When the reaction O-H* + O-TiBr3* → (O)2TiBr2* + HBr (later ligand exchange; following O-H* + TiBr4 → O-TiBr3* + HBr; the grafted Ti is bonded to one O and one OH of the surface) on amorphous SiO2 with 4.1 OH/nm² (1.45 nm² cell) is calculated with HSE06-D3(BJ)//r2SCAN+rVV10 (remark: r2SCAN+rVV10 missed its lab check on barriers; one patch of a glass that a learned potential made), the energy barrier is 0.64 eV and the barrier for the back reaction of the adsorbed products is 0.44 eV.